Computed values

Crystal; Case; Theory; Remark; Result
a-InGaZnO (In:Ga:Zn = 1:3:6); "Zn atom (bonded to 4 O; 2.38 Å from the defect) at interstitial H (charge +1; as a hydroxyl; nearest metals Ga at 2.4 Å, Zn at 2.4 Å, Ga at 2.6 Å, In at 2.9 Å and Ga at 3.1 Å)"; HSE06 on r2SCAN geometries; "such values missed their lab check; a learned potential made the glass"; QCC C_Q for Zn-67 -23.0 MHz
indium zinc oxide (amorphous, 1 In per 3 Zn); "Zn atom (bonded to 4 O; 2.45 Å from the defect) at an O vacancy holding two H (charge +2; as one H on metal and a hydroxyl; the missing O was bonded to 3 In and 1 Zn; nearest metals Zn at 2.1 Å, In at 2.1 Å, In at 2.2 Å, In at 2.7 Å and Zn at 2.8 Å)"; r2SCAN meta-GGA; "such values missed their lab check; a learned potential made the glass"; "QCC C_Q for Zn-67 25.1 MHz; quadrupolar asymmetry parameter η_Q 0.41"
a-InGaZnO (In:Ga:Zn = 1:1:4); "Zn atom (neighbours O at 1.96, 1.97 and 2.08 Å; H at 1.65 Å; nearest metal Zn at 2.87 Å; 1.65 Å from the defect) at interstitial H (charge -1; as H on metal; nearest metals Zn at 1.7 Å, In at 2.0 Å, Zn at 2.4 Å, Zn at 3.1 Å and Ga at 3.3 Å)"; HSE06 on r2SCAN geometries; "such values missed their lab check; a learned potential made the glass; usually not the lowest form at this charge; the sign means little, as η is near 1"; "QCC C_Q for Zn-67 22.5 MHz; quadrupolar asymmetry parameter η_Q 0.93"
amorphous In-Zn oxide (In:Zn = 2:1); "Zn atom (neighbours O at 1.81, 1.86 and 1.98 Å; nearest metal Zn at 2.86 Å; 2.28 Å from the defect) at an O vacancy (charge +2; the missing O was bonded to 1 In and 3 Zn; nearest metals Zn at 2.0 Å, Zn at 2.0 Å, Zn at 2.3 Å, In at 2.7 Å and In at 3.3 Å)"; HSE06 on r2SCAN geometries; "such values missed their lab check; a learned potential made the glass"; "QCC C_Q for Zn-67 52.2 MHz; quadrupolar asymmetry parameter η_Q 0.84"
low-density a-InGaZnO₄ (ρ = 5.53 g/cm³); "Zn atom (bonded to 4 O; 2.91 Å from the defect) at interstitial H (charge -1; as H on metal; nearest metals Zn at 1.6 Å, Zn at 1.7 Å, Zn at 2.9 Å, Zn at 3.1 Å and In at 3.3 Å)"; LAK on r2SCAN geometries; "such values missed their lab check; a learned potential made the glass; usually not the lowest form at this charge"; QCC C_Q for Zn-67 23.0 MHz
a-InGaZnO (In:Ga:Zn = 1:1:2); "Zn atom (with a share of the trapped electrons; neighbours O at 1.94, 2.02 and 2.17 Å; nearest metal In at 2.63 Å; 2.33 Å from the defect) at interstitial H (charge -1; as a hydroxyl; nearest metals Zn at 2.3 Å, Zn at 2.4 Å, In at 2.5 Å, Zn at 2.8 Å and Zn at 3.1 Å)"; r2SCAN meta-GGA; "such values missed their lab check; a learned potential made the glass; metals trap two of the electrons, and in HSE06 such forms are almost never as stable as charge +1"; "QCC C_Q for Zn-67 22.3 MHz; quadrupolar asymmetry parameter η_Q 0.42"
a-InGaZnO (In:Ga:Zn = 3:1:2); "Zn atom (bonded to 5 O; 3.30 Å from the defect) at interstitial H (charge -1; as H on metal; nearest metals Ga at 1.6 Å, In at 2.2 Å, Zn at 3.2 Å, Zn at 3.3 Å and Zn at 3.3 Å)"; r2SCAN meta-GGA; "such values missed their lab check; a learned potential made the glass; usually not the lowest form at this charge; the sign means little, as η is near 1"; "QCC C_Q for Zn-67 -10.1 MHz; quadrupolar asymmetry parameter η_Q 0.98"
a-InGaZnO (In:Ga:Zn = 1:3:2); Zn atom (bonded to 4 O at 1.92 to 2.08 Å), defect-free, quenched sample 1; r2SCAN meta-GGA; "such values missed their lab check; a learned potential made the glass"; "QCC C_Q for Zn-67 23.3 MHz; quadrupolar asymmetry parameter η_Q 0.41"
a-InGaZnO (In:Ga:Zn = 5:1:3); "Zn atom (bonded to 3 O; to 4 O without the defect; 2.26 Å from the defect) at an O vacancy holding one H (charge +1; as H on metal; the missing O was bonded to 1 Ga and 2 Zn; nearest metals Ga at 1.9 Å, Zn at 2.0 Å, Zn at 2.3 Å, In at 3.0 Å and Ga at 3.4 Å)"; HSE06 on r2SCAN geometries; "such values missed their lab check; a learned potential made the glass; the sign means little, as η is near 1"; QCC C_Q for Zn-67 -45.7 MHz
amorphous In-Zn oxide (In:Zn = 1:5); Zn atom (bonded to 4 O at 1.92 to 2.04 Å), defect-free, quenched sample 1; r2SCAN meta-GGA; "such values missed their lab check; a learned potential made the glass"; "QCC C_Q for Zn-67 -21.0 MHz; quadrupolar asymmetry parameter η_Q 0.42"
indium zinc oxide (amorphous, 1 In per 1 Zn); Zn atom (bonded to 4 O at 1.87 to 2.30 Å), defect-free, quenched sample 3; HSE06 on r2SCAN geometries; "such values missed their lab check; a learned potential made the glass; the sign means little, as η is near 1"; QCC C_Q for Zn-67 41.7 MHz
amorphous In-Ga-Zn oxide (In:Ga:Zn = 2:1:1); "Zn atom (bonded to 4 O; 3.89 Å from the defect) at an O vacancy (charge 0; the missing O was bonded to 2 In and 1 Ga; nearest metals Ga at 1.6 Å, In at 1.9 Å, In at 2.6 Å, Zn at 2.7 Å and Zn at 2.9 Å)"; LAK on r2SCAN geometries; "such values missed their lab check; a learned potential made the glass"; QCC C_Q for Zn-67 -25.0 MHz